Calculated properties

Crystal & Space group & Functional & Result \\
\hline
BaLaAgTeS2 & Cmcm & r²SCAN+rVV10 & enthalpy of formation -1.76 eV atom⁻¹ \\
SnEu$_2$Sr$_2$F$_{10}$ & I4/mmm & hybrid DFT (HSE06) & calculated minimum direct band gap 1.51 eV \\
VNbF$_6$ & Fm$\bar{3}$m & r²SCAN + SOC & local orbital moment on Nb for spin quantisation along the c axis -0.056 Bohr magnetons; local orbital moment on V for spin quantisation along the c axis -0.024 Bohr magnetons; Nb orbital moment for magnetization along the a axis -0.072 Bohr magnetons; V orbital moment for magnetization along the a axis -0.032 Bohr magnetons \\
C19H13BrO3S & P-1 & r²SCAN+rVV10 & electric field gradient V$_{zz}$ at S 1.15 ×10²¹ V/m²; electric field gradient asymmetry η at the sulfur nucleus 0.58; absolute value of the nuclear quadrupole coupling constant of sulfur 1.93 MHz; highest-frequency S NQR line 1.02 MHz; electric field gradient V$_{zz}$ at Br 71.7 ×10²¹ V/m²; electric field gradient asymmetry η at the bromine nucleus 0.10 \\
IrLi$_7$O$_6$ & R3 & DFT (r2SCAN) & mean local plus induced spin moment per Ir atom 1.92 Bohr magnetons \\
Ba2Pd3AuGe4 & P-4m2 & DFT (r2SCAN) & second-order elastic constant C$_{11}$ 129 GPa; second-order elastic constant C$_{12}$ 46.5 GPa; second-order elastic constant C$_{13}$ 64.9 GPa; second-order elastic constant C$_{33}$ 102 GPa; second-order elastic constant C$_{44}$ 38.0 GPa; second-order elastic constant C$_{66}$ 15.4 GPa \\
K$_2$Co(HPO$_3$)$_2$·2H$_2$O & C2/m & r²SCAN+U & electron effective mass for density of states calculations 26 m_0; N$_c$ at room temperature 3.3e+21 per cm³; energy of the next same-spin conduction band above the lowest conduction band 0.97 eV; m$_h$* 4.4 m_0; valence-band density-of-states effective mass 10 m_0; valence-band effective DOS at room temperature 7.9e+20 per cm³ \\
Pt$_4$Sc$_2$GeSi & Amm2 & DFT (r2SCAN) & reflectance (λ = 450 nm) 53 %; reflectance (λ = 550 nm) 50 %; reflectance (λ = 633 nm) 49 %; reflectance (λ = 650 nm) 48 % \\
Sn$_2$La$_4$P & C2/m & DFT (r2SCAN) & second-order elastic constant C$_{11}$ 56.8 GPa; second-order elastic constant C$_{12}$ 34.5 GPa; second-order elastic constant C$_{13}$ 36.9 GPa; second-order elastic constant C$_{22}$ 94.5 GPa; second-order elastic constant C$_{23}$ 41.3 GPa; second-order elastic constant C$_{33}$ 110 GPa \\
ZnIr$_2$La$_2$ & C2/c & DFT (r2SCAN) & L* (CIELAB colour) 75; color coordinate a* 3; colour coordinate b* -1; chroma (C*$_{ab}$) 3 \\
Fr$_5$Br$_4$Cl & Immm & r²SCAN+rVV10 & first-neighbor distance r(Fr–Cl) 3.55 Å; first-neighbor distance r(Fr–Br) 3.66 Å \\
Sb$_2$Se & C2/m & r²SCAN+rVV10 & L* (CIELAB colour) 88; color coordinate a* 0.00; colour coordinate b* -3; chroma (C*$_{ab}$) 3 \\
Sn$_2$PtNi & P$\bar{3}$m1 & DFT (r2SCAN) & 3d orbital population per Ni atom (occupied states) 8.9; Ni 3d-band center vs. E$_F$ (occupied states) -1.97 eV; 5d orbital population per Pt atom (occupied states) 9.0; Pt 5d-band center vs. E$_F$ (occupied states) -3.81 eV; 5s orbital population per Sn atom (occupied states) 1.5; Sn 5s-band center vs. E$_F$ (occupied states) -7.59 eV \\
CH5N5O6PbS & P-1 & r²SCAN+rVV10 & electron effective mass for density of states calculations 5.4 m_0; N$_c$ at room temperature 3.2e+20 per cm³; energy of the next conduction band above the lowest one 0.05 eV; m$_h$* 8.3 m_0; valence-band density-of-states effective mass 7.2 m_0; valence-band effective DOS at room temperature 4.8e+20 per cm³ \\
LiKI$_2$Br$_6$ & P1 & r²SCAN+rVV10 & Bader partial charge averaged over K sites 0.86 e; Bader partial charge averaged over Li sites 0.91 e; Bader partial charge averaged over I sites 0.52 e; Bader partial charge averaged over Br sites -0.47 e \\
LaY3B24 & P4/mmm & DFT (r2SCAN) & average Bader volume of La 19.4 Å^3; average Bader volume of Y 15.2 Å^3; average Bader volume of B 8.8 Å^3 \\